According to PBEsol ΔSCF on r2SCAN geometries, interstitial B in monoclinic HfO2 [P21/c] (charge -1, atom: O with 1 B at 1.41 Å and 3 Hf at 2.12 to 2.27 Å, 1.4 Å from the defect) (remark: such values missed their lab check) has a ΔE_B(O 1s) relative to the same site in the perfect lattice of 1.56 eV and an O 1s core-level shift with respect to the site-averaged pristine bulk value of 1.32 eV.
According to r2SCAN+rVV10//rev-vdW-DF2, the reaction TiCl4* + H* → TiCl3* + HCl* on Si-terminated C49-TiSi2(021) (axes a < c < b) (remark: this method puts whole depositions too far uphill; the surface itself rearranges) has an energy change of the surface reaction, each species adsorbed on its own of 0.31 eV.
At the r2SCAN+rVV10 level, polar orthorhombic (Pca21) HfO2 with Gd on 3.12% of the cation sites and F on 1.56% of the anion sites (stress-free, one quasi-random Hf31GdO63F cell, uniform polarization reversal with the polar and spacer layers swapping roles) (remark: another path to the same state is lower; 4f levels left out) shows a volume per cation at the transition state of 35.41 Å³ and a computed band gap (at the transition state) of 5.51 eV.
At the r2SCAN-D4//ωB97X-D3(BJ) level, the product-complex minimum on the gas-phase potential energy surface for WCl₅ + SiH(NH₂)₃ → WHCl₄ + SiCl(NH₂)₃ (doublet; second reactant: a molecular model of a hydride on nitride; surface modeled: silicon nitride) (remark: not checked against measurements; strong spin-orbit coupling is left out) shows a relative enthalpy ΔH at 298 K (isolated reactants taken as zero) of -114.0 kJ/mol.
According to r2SCAN+rVV10, Fe adatom on freestanding 1T-PtSe₂ (monolayer) with an isolated Pt vacancy (transition-state structure for through-plane migration across the sheet) has a sheet deformation energy of 1.60 eV.
At the transition-state theory on r2SCAN+rVV10 level, aniline adsorbed on OH-terminated a-WO₃ (4.1 OH/nm²) as a model for tungsten native oxide (surface cell area 1.46 nm², p = 10 Pa) (remark: not checked against measurements; one patch of a glass that a learned potential made) shows a log10(equilibrium coverage) of the molecularly adsorbed species at 250 °C, as a fraction of sites and with reactions neglected of -3.7.
According to r2SCAN+rVV10, CH₃ on Ru(0001)-(1×1)-H with H in fcc hollow sites (coverage 0.99 per nm², reacted: CH4 (with H from the surface, unbound)) (remark: not checked against measurements; other products may be lower) has an energy of reactive adsorption from the gas phase, negative for exothermic adsorption of -1.94 eV.
At the r2SCAN+rVV10 level, ZrO₂:(Ta,N) in the polar Pca2₁ phase, 6.25% cation-site Ta and 3.12% anion-site N (zero pressure, one Zr₃₀Ta₂O₆₂N₂ SQS) (remark: not checked against measurements) shows a unit-cell dimension a of 5.266 Å, a cell parameter b of 5.050 Å and a lattice parameter c of 5.079 Å.
At the HSE06 level, Mg on Sn's site in rutile SnO2 [P42/mnm] (charge 0, spin 1, about C2v symmetry, nucleus: O with 2 Sn at 2.15 to 2.18 Å and 1 Mg at 2.22 Å, with the most spin, mean of 2 alike) shows an oxygen-17 hyperfine interaction tensor eigenvalue closest to zero of 40.2 MHz, a principal component of A(¹⁷O) with the second-largest magnitude of 41.6 MHz, a ¹⁷O HFC principal value A_ii (greatest in magnitude) of -158 MHz and a core-polarisation term of the isotropic ¹⁷O HFCC of 57.0 MHz.
At the rev-vdW-DF2 level, single Bi atom on freestanding monolayer 1H-TaS₂ with an O_S substitutional defect in the upper face (transition-state structure for through-plane migration across the sheet) shows a sheet deformation energy of 5.77 eV.
At the DD-PBE0 on r2SCAN geometries level, calcium interstitial in amorphous SiBCN with 8% hydrogen (net charge 0, mean of the cells) (remark: not checked against measurements; the glass is a bond-switching model; the guest binds to a flaw of the glass in some cells; a lower path may be missing) shows a diffusion barrier for 10 Å of travel starting at the global-minimum site of 2.67 eV.
According to PBEsol at r2SCAN's lattice, the carbon–hydrogen complex (C_{N}–Hᵢ) in β-Si₃N₄ (charge state 0, Cs symmetry) has a length of the defect's C-H bond of 1.119 Å.